Computed values

Cd-doped wurtzite ZnO with Cd on 8.33% of cation sites ((0001) film at -2% biaxial strain, one quasi-random Zn44Cd4O48 cell, single domain) was studied in r2SCAN+rVV10 (remark: not checked against measurements), where its piezoelectric modulus e33 equals 1.12 C/m2, its piezoelectric modulus e31 equals -0.81 C/m2, its piezoelectric modulus e15 equals -0.63 C/m2 and its clamped-film piezoelectric coefficient e31,f equals -1.38 C/m2.